{"formula": "Ti3Co2Ir3", "sg": "P-62m", "case": "-3.6% [0001] uniaxial strain", "xc": "AM05", "density of states within about 0.2 eV of the Fermi level [states/eV per atom]": 1.012}
{"formula": "Rh2In2Sn", "sg": "P-3m1", "case": "ε_biax = +1.5% in the (0001) plane", "xc": "BLYP", "density of states within about 0.2 eV of the Fermi level [states/eV per atom]": 0.705, "energy relative to the unstrained cell [meV/atom]": 3.418, "mean in-plane stress, positive in tension [GPa]": 1.813}